First-principles data

Crystal  Symmetry  Functional  Remark  ΔE_mix vs. R3̄c LaGaO₃ and R3̄c LaAlO₃ [meV per atom]
AlGaLa₂O₆  R3̄  r²SCAN  doubtful: it includes the strain energy of another functional's geometry  3.868